With r2SCAN on r2SCAN+rVV10 geometries, we obtain for a surface Hf atom (bonded to 6 O and H; 0.9 Å below the adsorbate-free surface's top heavy atom; one of 2 alike) beside intact adsorbed trisilylamine on bare monoclinic HfO2(-111) (coverage 0.76 per nm²) (remark: at best metastable, as a reacted form is lower) a net Bader charge of the hafnium atom in the ground state of 2.62 e and a net Bader charge of the core-ionized hafnium atom, core-hole charge included of 2.71 e.